Simulation summary

formula & space group & functional & result \\
\hline
NdCo2B2 & P21/c & r²SCAN, quasi-harmonic to first order & r2SCAN-calculated average linear thermal expansivity at T = 300 K 6.4 ×10⁻⁶ K⁻¹; average linear thermal expansion coefficient from 300 to 1000 K calculated with r2SCAN 7.7 ×10⁻⁶ K⁻¹; average Grüneisen parameter at 300 K (r2SCAN) 1.23; (∂P/∂T)_V at 300 K (r2SCAN) 3.29 MPa/K \\
Na$_2$ZnSnS$_4$ & I$\bar{4}$2m & r²SCAN+rVV10, quasi-harmonic to first order & r2SCAN-calculated average linear thermal expansivity at T = 300 K 29.1 ×10⁻⁶ K⁻¹; average Grüneisen parameter at 300 K (r2SCAN) 1.64 \\